Calculated properties

DFT-r2SCAN gives the (21-1) C2 Mn4 Mo1 surface [P2<sub>1</sub>] a surface energy of 2.20 J/m2.
DFT-r2SCAN predicts that CaMgGe2O6 [C2/c] has a shear modulus of 59 GPa and a Young's modulus of 148 GPa.
DFT-r2SCAN predicts that Be1 H2 [Pnma] has an energy of formation of -0.06 eV/atom. In the lab, Be1 H2 (phase not stated) shows a formation enthalpy of -19.05 kJ/mol (298 K).
r²SCAN+U gives Bi2 Cr1 Fe1 O6 [R3] a shear modulus of 58 GPa and a Young's modulus of 151 GPa.
r²SCAN+U gives Ge1 Mn1 Ni2 O6 [P-1] a net moment of 0.10 μB/atom.
r²SCAN+rVV10 predicts that Te2Br [C2/m] has a density of 5.39 g/cm³, an energy above competing phases of 23 meV/atom and a cohesive energy of 2.32 eV/atom. As measured, Te2Br (Pnma) has a density of 5.61 g/cm³ (single crystal, observed density, direct density measurement).
the learned potential PET-MAD, at its own relaxed structure and not DFT's gives BaRh2Ge2As4 [C2/m] a volume in a learned potential, at its own relaxed structure of 22.65 Å³ per atom, a formation energy in a learned potential, at its own relaxed structures of -0.364 eV per atom and an energy above rivals in a learned potential, at its own relaxed structures of 295 meV per atom.
r²SCAN+U gives Mo2O3 [P63/mcm] a net moment of 0.00 μB/atom.
DFT-r2SCAN predicts that Li3 O1 [Fd-3m] has a net moment of 0.00 μB/atom.
DFT-HSE06 gives Al2 Ge1 Ni1 O6 [R3] a volume of 8.9 Å³/atom.
r²SCAN+U predicts that Li2Ni5MnO8 [Immm] (element: Li) has a mean binding energy of the Li of 3.63 eV, a mean voltage for removing all the Li of 3.63 V, a swelling with the Li, against the emptied crystal of 1.5 %, an energy above rivals with all the Li removed of 24 meV per atom and a largest strain on taking out all its Li of 2.5 %.
HSE06 with independent particles predicts that tetragonal NbO(PO<sub>4</sub>) (wavelength: 589) has an absorption coefficient at 589 nm on HSE06's bands of 0 per μm, an electronic permittivity by independent particles on HSE06's bands of 3.57 and a Abbe number on HSE06's bands of 33.1.
r²SCAN+rVV10 gives Bi1 Cd2 Ge1 Na1 Sr1 [P2<sub>1</sub>/m] an energy above competing phases of 47 meV/atom and a states at Fermi level of 0.01 per eV per atom.
HSE06, with r²SCAN's spin-orbit correction gives CdAlSiAs3 [C2221] (light: lamp, lifetime: 1, gap: HSE06, bands: semilocal) a theoretical band gap in the cell of 1.74 eV.
DFT-r2SCAN predicts that the (310) Ba1 Ca2 Fe1 La1 Mn1 Nb2 O12 surface [Cc] has a surface energy of 1.05 J/m2.
DFT-r2SCAN predicts that Be1 C2 F3 Sc3 [P6<sub>3</sub>mc] has a density of 3.57 g/cm³, an energy above competing phases of 84 meV/atom and a cohesive energy of 5.96 eV/atom.
r²SCAN+rVV10 gives Co5 P2 Si1 [P-4m2] a density of 7.35 g/cm³, an energy above competing phases of 47 meV/atom, a cohesive energy of 5.03 eV/atom and a states at Fermi level of 0.40 per eV per atom.
r²SCAN+rVV10 predicts that the (331) surface of MnCoIrSi [F-43m] has a surface energy of 2.56 J/m2.
DFT-r2SCAN gives Si1 V1 Zr1 [P4/nmm] an energy of formation of -0.81 eV/atom.
r²SCAN+U predicts that Ni3 O5 V1 [Pca2<sub>1</sub>] has a net moment of 0.00 μB/atom.
r²SCAN+rVV10 predicts that Fe2 Nb1 Sb1 [P3m1] has a volume of 15.9 Å³/atom.
DFT-r2SCAN predicts that B20 CoSi [P2<sub>1</sub>3] has a net moment of 0.00 μB/atom.
r²SCAN+U gives Ga1 O4 V2 [Cm] a largest atomic moment of 1.85 μB, a magnetisation of 0.00 T and a lead of parallel spins over the best other order of -155 meV per magnetic atom.
DFT-HSE06 gives ordered Cd<sub>0.25</sub>Zn<sub>0.75</sub>SiAs<sub>2</sub> [P1] a theoretical band gap of 1.73 eV.
DFT-r2SCAN gives Mn2 Ni3 Si3 [P2<sub>1</sub>/m] (non-spin-polarized) an energy of formation of -0.25 eV/atom.
DFT-r2SCAN predicts that Bi1 Ca2 N3 Sr1 [I-42m] has a density of 5.25 g/cm³, an energy above competing phases of 126 meV/atom and a cohesive energy of 3.97 eV/atom.
r²SCAN+rVV10 predicts that Mn2Re4O16(O2)·12H2O [P-1] has a volume of 10.7 Å³/atom.
DFT-r2SCAN gives the (11-20) Mn2 Sc1 Ti4 surface [R-3m] a work function of 4.14 eV.
DFT-r2SCAN predicts that Au1 Ba1 Ga1 Se3 [P4/mcc] has a density of 6.47 g/cm³, an energy above competing phases of 21 meV/atom and a cohesive energy of 3.80 eV/atom.
DFT-r2SCAN gives the (001) Ga2 Pd3 Pt1 Sc2 surface [Pmc2<sub>1</sub>] (same orientation, cut at a different position) a surface energy of 1.44 J/m2.
the RPA on formation and cohesion (on r²SCAN's orbitals) predicts that N2 Ti1 W1 [P4/mmm] (remark: from hcp Ti) has a formation energy by the RPA of -0.80 eV per atom.
DFT-PBEsol gives Co1 Pd1 Se2 [P4<sub>2</sub>/mmc] a density of 6.72 g/cm³, an energy above competing phases of 197 meV/atom and a states at Fermi level of 0.64 per eV per atom.